r2SCAN gives AgCu2Al [Pm] (+2.4% uniaxial strain along [010]) (remark: doubtful) an E(ε) − E(0) of 1.300 meV atom⁻¹.
r2SCAN predicts that Sn5STe4 [R-3m] (-1% biaxial strain in the (10-10) plane) has an E(ε) − E(0) of 1.565 meV atom⁻¹ and a mean in-plane stress (negative in compression) of -0.811 GPa.
PET-OMAD-S (machine-learned potential) predicts that Sc2Au2Zn3 [No. 12] (ε_biax = -2.4% in the (100) plane) has an E(ε) − E(0) of 8.944 meV atom⁻¹ and a mean in-plane stress (negative in compression) of -3.590 GPa.
PBEsol predicts that Zr2TiPd2Ni2As4 [No. 6] (ε_biax = -1.5% in the (001) plane) has an E(ε) − E(0) of 5.983 meV atom⁻¹ and a mean in-plane stress (negative in compression) of -3.951 GPa.
LDA gives HfFePd6 [No. 123] (ε_biax = -0.8% in the (001) plane) an E(ε) − E(0) of 1.508 meV atom⁻¹ and a mean in-plane stress (negative in compression) of -2.203 GPa.
MACE-MPA-0 (machine-learned potential) predicts that Sc4CoCu3 [No. 123] (ε_biax = -1.2% in the (001) plane) has an E(ε) − E(0) of 2.253 meV atom⁻¹ and a mean in-plane stress (negative in compression) of -1.804 GPa.
PET-OMat-S (machine-learned potential) gives Pb5MgSe3Te3 [P3m1] (-4.5% biaxial strain in the (11-20) plane, other dimensions held) an E(ε) − E(0) of 43.38 meV atom⁻¹ and a mean in-plane stress (negative in compression) of -5.565 GPa.
r2SCAN+D3(BJ) predicts that CO2 phase III (+2.25% equibiaxial strain in (010), other strain components zero) has an E(ε) − E(0) of 0.907 meV atom⁻¹ and a mean in-plane stress (negative in compression) of 0.429 GPa.
MACE-MPA-0 (machine-learned potential) predicts that Au4InSb3 [No. 65] (ε_biax = +1.5% in the (010) plane) has an E(ε) − E(0) of 4.222 meV atom⁻¹ and a mean in-plane stress (negative in compression) of 1.801 GPa.
CHGNet 0.3.0 (machine-learned potential) gives hexagonal La2O2S [P-3m1] (-3% uniaxial strain along [1-100]) an E(ε) − E(0) of 3.499 meV atom⁻¹ and a stress along the uniaxial loading direction (positive for tension) of -1.872 GPa.
MACE-MPA-0 (machine-learned potential) predicts that InMn2Rh3 [P4/mmm] (-0.8% uniaxial strain along [001]) has an E(ε) − E(0) of 0.344 meV atom⁻¹ and a stress along the uniaxial loading direction (positive for tension) of -0.934 GPa.
PBEsol predicts that Ti6CoPt [No. 139] (ε_biax = -2% in the (001) plane) has an E(ε) − E(0) of 7.348 meV atom⁻¹ and a mean in-plane stress (negative in compression) of -3.712 GPa.
rigid-ion Morse (force field) gives BaCu2O2 [I41/amd] (-1% uniaxial strain along [100]) an E(ε) − E(0) of 0.430 meV atom⁻¹ and a stress along the uniaxial loading direction (positive for tension) of -0.871 GPa.
SevenNet-l3i5 (machine-learned potential) gives LaY3Ag2 [No. 123] (uniaxial strain ε = +2.4% along [110]) an E(ε) − E(0) of 2.251 meV atom⁻¹ and a stress along the uniaxial loading direction (positive for tension) of 1.073 GPa.
PBEsol gives Hg5ZnSe5Te [No. 143] (ε_biax = +2% in the (0001) plane) an E(ε) − E(0) of 5.432 meV atom⁻¹ and a mean in-plane stress (negative in compression) of 1.632 GPa.
PBEsol gives AlBSb2 [No. 160] (ε_biax = +2.25% in the (10-10) plane) (remark: doubtful: two programs disagree under PBEsol) an E(ε) − E(0) of 10.89 meV atom⁻¹.